We ran hybrid DFT (HSE06) on HfZr3O8 (I-42m) and found that its calculated smallest direct gap is 5.715 eV and its median energy of the optical transitions is 9.890 eV.

We ran hybrid DFT (HSE06) on Sr3Bi2 (#167) and found that its calculated smallest direct gap is 1.096 eV.

We ran AM05 on ZnTiF6 (Fm-3m) and found that its calculated smallest direct gap is 4.764 eV.

We ran WC on hexagonal La2O3 (P-3m1) (-2% uniaxial strain along [11-20]) and found that its calculated smallest direct gap is 3.860 eV. As measured, La2O3 (C-form, Ia-3) has an optical gap of 5.6 eV (film, onset of strong absorption, UV absorption edge).

When C13H10N4O5 (C2) is calculated with HSE06+D3, the calculated smallest direct gap is 3.054 eV.

We ran DFT (r2SCAN) on In2Ti2O7 (#12) and found that its calculated smallest direct gap is 3.780 eV.

We ran optB86b-vdW on YAlO3 (Pnma) (+1% biaxial strain in the (100) plane) and found that its calculated smallest direct gap is 5.547 eV.

When Al2TaNbO8 (#8) (-3% (100) biaxial strain, out-of-plane dimension fixed) is calculated with DFT-PBEsol, the calculated smallest direct gap is 4.005 eV.

We ran hybrid DFT (HSE06) on AgAlSnTe4 (I-4) and found that its calculated smallest direct gap is 1.586 eV.

We ran hybrid DFT (HSE06) on Ca2ZnSb2 (#12) and found that its calculated smallest direct gap is 0.293 eV.

We ran r²SCAN+D3(BJ)-ATM on CCl3F3Si (#12) (+2.4% [100] uniaxial strain, lateral dimensions fixed) and found that its calculated smallest direct gap is 6.862 eV.

When Rb4AuI2Cl (#2) is calculated with SCAN+rVV10, the calculated smallest direct gap is 3.668 eV.